Calculated properties

rhombohedral Cl6NiRa [R-3m], on the lattice of RaPdCl6
functional: BEEF-vdW
calculated direct gap Eg,dir: 0.259 eV